First-principles data

monoclinic K3HS2O8 (space group C2/c)
functional: r²SCAN
elastic constant (C46): 6.0 GPa